Formula	Case	Functional	Remark	Initial-state contribution to the O 1s binding energy shift from the average over O atoms in the defect-free film [eV]
amorphous phase of InGaZnO4 (270 K/ps quench)	O atom (neighbours Ga at 1.84 Å (which has 4 O), In at 2.05 Å (4 O), In at 2.20 Å (6 O)), defect-free, quenched sample 2	r²SCAN	not checked against measurements; a learned potential made the glass	0.26